First-principles data

At the r2SCAN+rVV10 level, substitutional Be on the Ga site at the 180° domain wall lying in the (21-30) plane of wurtzite GaN (an IDB* broken by a kink at every 2.5 cells, which steps forward by shifting these kinks along, carrying one defect of charge -1 on every 87 Å² of wall) (remark: not checked against measurements; uncorrected for its images' field, which can attract the wall) shows a binding energy to the wall (positive if they attract) of 0.142 eV and a size of its energy difference between the two domains of 0.000 eV.